Simulation summary

Q: What does r2SCAN+U give for CrRh3O6 [P2_1/c, monoclinic]?
A: The largest atomic moment is 2.43 μB, the magnetisation is 0.00 T and the lead of parallel spins over the best other order is -26 meV per magnetic atom.

Task: estimate the r2SCAN result for Ag3ScGeO5 [Cm] (no spin).
Answer: density 6.56 g/cm³ and cohesive energy 4.64 eV/atom

Q: What does r2SCAN give for ZrMoO4 [P-421m]?
A: The theoretical band gap is 0.00 eV.

Task: estimate the r2SCAN+U result for Co2FeOsO6 [R3].
Answer: magnetic moment 0.20 μB/atom

Task: estimate the r2SCAN result for MnFeSi5 [Cmmm].
Answer: magnetic moment 0.00 μB/atom

Q: What does ab initio molecular dynamics (r2SCAN, at a learned potential's melting point) give for BaZnGe3 [Pnma, orthorhombic] (temperature: melting, phases: both)?
A: The volume of the crystal at the calculated melting point, by ab initio dynamics is 24.56 Å³ per atom.

Task: estimate the r2SCAN result for Ba3CaGeN4 [P2_12_12_1, orthorhombic].
Answer: density 5.17 g/cm³, energy above competing phases 0 meV/atom and cohesive energy 4.25 eV/atom

Q: What does PBEsol+DMFT at 600 K with U = 7.2 eV and a fixed double counting give for ScCo2Sn [I4/mmm] (u: 7.2, double counting: fixed, bands: pbesol, kelvin: 600)?
A: The magnetic ions' share of the states at the poorer edge of the gap by DMFT, taken as 0 if there is no gap or a wide band sets it is 0.00 %.

Q: What does r2SCAN give for Li2Ru2B3 [I4/mmm, tetragonal]?
A: The magnetic moment is 0.00 μB/atom.

Task: estimate the r2SCAN result for Zn2InN [Pmm2].
Answer: volume 14.9 Å³/atom

Task: estimate the r2SCAN result for Sc6Ni8Rh8Si7 [Fm-3m].
Answer: bulk modulus 183 GPa

Q: What does r2SCAN give for Rb2PtHg [Fm-3m, cubic]?
A: The formation energy is -0.03 eV/atom.